Simulation summary

[hybrid DFT (HSE06)] TiV2W (Immm): near-Fermi-level density of states (DOS, window half-width ≈ 0.2 eV) = 0.958 states/eV per atom, average Fermi velocity = 3.956 10⁵ m/s
[HISS] Nb5WCo4 (P4/mmm), +1.5% uniaxial deformation along [001]: near-Fermi-level density of states (DOS, window half-width ≈ 0.2 eV) = 0.593 states/eV per atom
[DFT-LDA] FeNiF6 (R-3) (remark: doubtful: the cells may be in different spin or electronic states, so their differences needn't come from the stated change): near-Fermi-level density of states (DOS, window half-width ≈ 0.2 eV) = 0.406 states/eV per atom, spin polarization near the Fermi level = 2.03 %
[SCAN] TaSn2SSe5 (P3m1): near-Fermi-level density of states (DOS, window half-width ≈ 0.2 eV) = 0.265 states/eV per atom
[hybrid DFT (HSE06)] PtS (Fm-3m): near-Fermi-level density of states (DOS, window half-width ≈ 0.2 eV) = 0.374 states/eV per atom, average Fermi velocity = 13.61 10⁵ m/s
[DFT (PBEsol)] SrWF6 (Fm-3m): near-Fermi-level density of states (DOS, window half-width ≈ 0.2 eV) = 1.898 states/eV per atom, G_H = 18.35 GPa, aggregate Young's modulus Y (VRH) = 49.34 GPa, C11 = 138.8 GPa, C12 = 9.72 GPa, C44 = 4.98 GPa
[DFT (PBEsol)] V2Mn3CoPb2 (R3m) (remark: doubtful: the average over energy may be far from the value at the Fermi level itself, and can even change the other way): near-Fermi-level density of states (DOS, window half-width ≈ 0.2 eV) = 0.728 states/eV per atom
[DFT (PBEsol)] Mg4Pt3Al (P4/mmm), in the Mg4Pt3In lattice: near-Fermi-level density of states (DOS, window half-width ≈ 0.2 eV) = 0.326 states/eV per atom
[AM05] Sn4C3O (Cmmm): near-Fermi-level density of states (DOS, window half-width ≈ 0.2 eV) = 0.193 states/eV per atom
[DFT (r2SCAN)] RuAl5Cu2 (P-6m2): near-Fermi-level density of states (DOS, window half-width ≈ 0.2 eV) = 0.566 states/eV per atom
[rev-vdW-DF2+U] Sr2RuFeO6 (C2/m): near-Fermi-level density of states (DOS, window half-width ≈ 0.2 eV) = 0.718 states/eV per atom, spin polarization near the Fermi level = 18.46 %, largest local magnetic moment (spin contribution) = 4.202 μB
[r2SCAN+rVV10] Co2Cu3 (R-3m): near-Fermi-level density of states (DOS, window half-width ≈ 0.2 eV) = 0.469 states/eV per atom, spin polarization near the Fermi level = -40.88 %, largest local magnetic moment (spin contribution) = 1.889 μB